Simulation summary

1. SnO(SO4) [No. 15]: r²SCAN calculated bandgap 3.74 eV
2. scheelite-type SrZnF4: HSE calculated bandgap 7.50 eV
3. Pt32B [Pm-3m], no spin: r²SCAN calculated bandgap 0.00 eV
4. HfZrO4 [No. 4]: HSE calculated bandgap 5.73 eV
5. Sr23Ni24CrO72 [No. 1]: r2SCAN+U calculated bandgap 1.19 eV
6. Pb6O(BO3)3Br [Pbcm]: HSE calculated bandgap 3.87 eV
7. Y16NiRu15O48 [No. 2]: r²SCAN calculated bandgap 0.00 eV
8. LiYZn17 [No. 160]: r²SCAN calculated bandgap 0.00 eV